Calculated properties

ordered In0.5Ga0.5S0.5Se0.5 [Pm, No. 6] by rVV10 => V/N 26 A^3/atom
AlPtSc [P-62m, No. 189] by DFT-LDA => theoretical band-gap energy 0.0 eV